Simulation summary

Task: estimate the PBEsol result for Sb on W's site at the ⟨100⟩ edge dislocation in W in Im-3m (Burgers vector ⟨100⟩, line along ⟨011⟩, glide plane (011), one defect per 8.9 Å of line).
Answer: shortest interatomic distance to Sb at the core 2.64 angstrom, q_Löwdin(Sb) at the dislocation core -0.03 e, lowest-energy site to core center distance 1.5 angstrom and excess Voronoi volume of the lowest-energy site, evaluated in the undecorated dislocation core 24.5 %